Simulation summary

HfZrO4 in Pc, N on O's site next to W on Hf's site, polar orthorhombic phase, Hf and Zr in alternate (001) planes, charge 0, spin 1/2, on the O site with 2 Hf and 1 Zr at a mean 2.11 Å, about C1 symmetry, nucleus: Zr with 7 O at 2.04 to 2.28 Å, 3.4 Å from the atom with the most spin by PBEsol on HSE06 geometries (remark: hardly checked against measurements for such a metal; the isotropic part is numerically unsure by about 3 MHz; the isotropic part lacks core polarization) => ⁹¹Zr isotropic hyperfine coupling constant -19.3 MHz
baddeleyite (ZrO2), (La_Zr + Nb_Zr) complex, charge +1, spin 1/2, about C1 symmetry, nucleus: Zr with 7 O at 2.01 to 2.50 Å, 2.21 Å from the atom with the most spin by PBEsol on HSE06 geometries (remark: a lower, rearranged state exists; the isotropic part is numerically unsure by about 3 MHz; the isotropic part lacks core polarization) => ⁹¹Zr isotropic hyperfine coupling constant 10.3 MHz